Calculated properties

We ran HSE06 on r2SCAN geometries on an O atom (bonded to 4 Zn; 3.20 Å from the defect) at interstitial H (charge +1; as a hydroxyl; nearest metals Zn at 2.3 Å, In at 2.7 Å, Zn at 2.7 Å, Zn at 2.8 Å and In at 2.8 Å) in amorphous ternary oxide containing indium and zinc in a mole ratio of 1 to 3 (remark: such values missed their lab check; a learned potential made the glass) and found that its ¹⁷O quadrupolar coupling constant C_Q is 1.72 MHz.

When an O atom (bonded to 1 Ga and 2 Zn; 3.57 Å from the defect) at interstitial H (charge -1; as a hydroxyl; nearest metals Zn at 2.4 Å, Zn at 2.6 Å, Zn at 2.6 Å, Ga at 2.7 Å and In at 2.7 Å) in a-InGaZnO (In:Ga:Zn = 1:1:4) is calculated with r2SCAN (remark: such values missed their lab check; a learned potential made the glass; the structure isn't a minimum in HSE06; it may ionize in a larger cell; metals trap two of the electrons, and in HSE06 such forms are almost never as stable as charge +1), the ¹⁷O quadrupolar coupling constant C_Q is 4.91 MHz and the η (EFG) is 0.79.

We ran LAK on r2SCAN geometries on an O atom (bonded to 2 Ga and 1 Zn; 3.62 Å from the defect) at interstitial H (charge -1; as a hydroxyl; nearest metals Zn at 2.3 Å, Ga at 2.5 Å, Ga at 2.5 Å, Zn at 2.6 Å and Zn at 2.8 Å) in a-InGaZnO (In:Ga:Zn = 2:1:2) (remark: such values missed their lab check; a learned potential made the glass; metals trap two of the electrons, and in HSE06 such forms are almost never as stable as charge +1) and found that its ¹⁷O quadrupolar coupling constant C_Q is 5.13 MHz.

We ran HSE06 on r2SCAN geometries on an O atom (bonded to 1 In, 1 Ga and 2 Zn at 1.87 to 2.16 Å) in amorphous InGaZnO4 cooled from the melt at 270 K/ps (defect-free, melt-quenched sample 1) (remark: such values missed their lab check; a learned potential made the glass; the sign means little, as η is near 1) and found that its ¹⁷O quadrupolar coupling constant C_Q is 3.40 MHz.

We ran HSE06 on r2SCAN geometries on an O atom (bonded to 2 In and 2 Zn at 1.96 to 2.23 Å) in a-InGaZnO (In:Ga:Zn = 3:1:1) (defect-free, melt-quenched sample 2) (remark: such values missed their lab check; a learned potential made the glass) and found that its ¹⁷O quadrupolar coupling constant C_Q is 3.18 MHz.

When an O atom (bonded to 3 Ga at 1.86 to 1.94 Å) (the lower in coupling of 2 such) in amorphous Ga2O3 (a-Ga2O3) (defect-free, melt-quenched sample 4) is calculated with r2SCAN (remark: such values missed their lab check; a learned potential made the glass), the ¹⁷O quadrupolar coupling constant C_Q is 5.86 MHz and the η (EFG) is 0.25.

When an O atom (neighbours Zn at 2.04 Å (which has 4 O), Zn at 2.07 Å (4 O), In at 2.15 Å (5 O), In at 2.21 Å (6 O); 2.74 Å from the defect) at an O vacancy (charge 0; the missing O was bonded to 2 In and 2 Zn; nearest metals Zn at 1.6 Å, In at 2.0 Å, Zn at 2.1 Å, In at 2.3 Å and Zn at 3.4 Å) in amorphous ternary oxide containing indium and zinc in a mole ratio of 1 to 1 is calculated with HSE06 on r2SCAN geometries (remark: such values missed their lab check; a learned potential made the glass; it may ionize in a larger cell), the ¹⁷O quadrupolar coupling constant C_Q is 2.69 MHz and the η (EFG) is 0.80.

When an O atom (bonded to 4 In; 2.71 Å from the defect) at an O vacancy holding one H (charge +1; as H on metal; the missing O was bonded to 4 In; nearest metals In at 2.1 Å, In at 2.2 Å, In at 2.6 Å, In at 3.0 Å and In at 3.5 Å) in amorphous In-Zn oxide (In:Zn = 2:1) is calculated with HSE06 on r2SCAN geometries (remark: such values missed their lab check; a learned potential made the glass), the ¹⁷O quadrupolar coupling constant C_Q is -2.29 MHz.